First-principles data

1. monoclinic β-Ga2O3 (C2/m) with 5.56% of the O atoms replaced by S (3.2×10²¹ cm⁻³), periodic array of neutral dopants, site beside 3 Ga (1 of them tetrahedral), at the undoped r2SCAN lattice, no spin-orbit coupling: HSE06 on r2SCAN geometries (remark: not checked against measurements; the valence band edge is ill-defined) computed mean energy of the second-lowest impurity band in the gap (above the valence band edge) 0.84 eV, computed bottom of the second-lowest impurity band in the gap (above the valence band edge) 0.71 eV, computed top of the second-lowest impurity band in the gap (above the valence band edge) 0.99 eV, filling of the second-lowest impurity band in the gap 100 %, share on S of the second-lowest impurity band in the gap 40 %, share on S's neighbors of the second-lowest impurity band in the gap 8 %
2. Te-substituted 4H-SiC (P63mc, 2.78% of C atoms replaced, dopant density 1.3×10²¹ cm⁻³), periodic array of neutral dopants, site beside 4 Si (hexagonal), at the undoped r2SCAN lattice, site symmetry m, no spin-orbit coupling: r2SCAN (remark: not checked against measurements; another form is close in energy, and other methods may prefer it; the valence band edge is ill-defined) computed mean energy of the second-lowest impurity band in the gap (above the valence band edge) 1.94 eV, computed bottom of the second-lowest impurity band in the gap (above the valence band edge) 1.67 eV, computed top of the second-lowest impurity band in the gap (above the valence band edge) 2.19 eV, filling of the second-lowest impurity band in the gap 100 %, share on Te of the second-lowest impurity band in the gap 6 %, share on Te's neighbors of the second-lowest impurity band in the gap 23 %
3. monoclinic β-Ga2O3 (C2/m) with 2.78% of the O atoms replaced by Se (1.6×10²¹ cm⁻³), periodic array of neutral dopants, site beside 3 Ga (1 of them tetrahedral), at the undoped r2SCAN lattice, no spin-orbit coupling: HSE06 on r2SCAN geometries (remark: not checked against measurements) computed mean energy of the second-lowest impurity band in the gap (above the valence band edge) 1.07 eV, computed bottom of the second-lowest impurity band in the gap (above the valence band edge) 0.87 eV, computed top of the second-lowest impurity band in the gap (above the valence band edge) 1.20 eV, filling of the second-lowest impurity band in the gap 100 %, share on Se of the second-lowest impurity band in the gap 40 %, share on Se's neighbors of the second-lowest impurity band in the gap 9 %